{"formula": "HfCo2Cu", "sg": "P4/mmm, #123", "xc": "PBEsol", "lowest q = 0 optical phonon frequency ν_opt (minus sign if imaginary) [1/cm]": 145.1}
{"formula": "cadmium gallate spinel", "xc": "AM05", "lowest q = 0 optical phonon frequency ν_opt (minus sign if imaginary) [1/cm]": 129.7}
{"formula": "Ti5In", "sg": "P-62m, #189", "case": "(0001) in-plane biaxial strain of -1%", "xc": "HSE06", "lowest q = 0 optical phonon frequency ν_opt (minus sign if imaginary) [1/cm]": 120.3}
{"formula": "Ag4Cd", "sg": "Immm, #71", "xc": "PBEsol", "lowest q = 0 optical phonon frequency ν_opt (minus sign if imaginary) [1/cm]": 56.19}
{"formula": "α′-Ag3In", "sg": "Pm-3m, #221", "case": "+1% [111] uniaxial strain", "xc": "PET-OMAD-S (machine-learned potential)", "lowest q = 0 optical phonon frequency ν_opt (minus sign if imaginary) [1/cm]": 87.87}
{"formula": "RbCdSb", "sg": "P63/mmc", "xc": "PBEsol", "lowest q = 0 optical phonon frequency ν_opt (minus sign if imaginary) [1/cm]": 32.84}
{"formula": "Ba4AgZn", "sg": "P4/mmm", "xc": "PBEsol", "lowest q = 0 optical phonon frequency ν_opt (minus sign if imaginary) [1/cm]": 24.34, "basal-plane ρ_e-ph at 300 K [uOhm cm]": 57.11, "phonon contribution to the c-axis resistivity at 300 K [uOhm cm]": 91.62, "electron-phonon interaction constant lambda": 0.536, "electron mean free path λ (300 K) [nm]": 3.296}
{"formula": "CoCuTi2", "sg": "Imm2, #44", "xc": "MACE-MPA-0 (machine-learned potential)", "lowest q = 0 optical phonon frequency ν_opt (minus sign if imaginary) [1/cm]": 54.16}